Formula & Symmetry & Case & Theory & CBM depth below vacuum [eV] \\
\hline
LuBiO3 & Pnma & (100) face, slab thickness = 6.1 Å & HSE06 & 2.5 \\